DFT results

clean (110) face of GaSb, reaction Bi(CH3)3(g) → Bi(CH3)2* + CH3* (dissociative adsorption; Bi(CH3)2 goes to the Sb atom and CH3 to the Ga atom) at two bonded surface atoms (bare Ga and bare Sb), surface cell area 1.58 nm²
functional: r2SCAN+rVV10
length of the new Bi-Sb bond in the product: 2.93 Å
length of the new C-Ga bond in the product: 1.97 Å